Simulation summary

crystal; case; functional; mean length of the C-Mo bonds to the surface [Å]; mean length of the N-Mo bonds to the surface [Å]; mean Bader charge of a molecule's largest adsorbed fragment [e]; change in the cell's dipole moment from the uninhibited surface (positive if its positive end points outward) [e Å]
bare Mo(110); inhibitor layer of p-toluidine (bound by toluidine → C7H8N* + ½ H2), 1.54 nm² cell, 0.7 molecules per nm²; r2SCAN+rVV10; 2.45; 2.27; -1.23; 0.82